SnPtSe4 (space group No. 10), +1% (100) biaxial strain | LDA (VWN) (remark: doubtful: the gap is so narrow that the bands may be crossed or inverted) | computed bandgap 0.13 eV
Sr2HfRuO6 (space group I4/m), +2% biaxial strain in the (100) plane | LAK | computed bandgap 0.00 eV